Simulation summary

## NbTi₄C₄ (space group I4/m, No. 87)
r²SCAN results
interband ε2 (3 eV): 13
interband ε2 (5 eV): 11

## CrTiGe (space group P6̄2m, No. 189)
r²SCAN results
interband ε2 (3 eV): 14
interband ε2 (5 eV): 9.4

## CuPSe (space group Pnma, No. 62)
r²SCAN results
interband ε2 (0.5 eV): 16
interband ε2 (0.75 eV): 7.0
interband ε2 (1 eV): 5.8
interband ε2 (1.25 eV): 4.5
interband ε2 (1.5 eV): 6.0
interband ε2 (2 eV): 6.4

## LaBa₄Se₅ (space group I4/mmm, No. 139)
r2SCAN+rVV10 results
interband ε2 (3 eV): 1.2
interband ε2 (5 eV): 5.3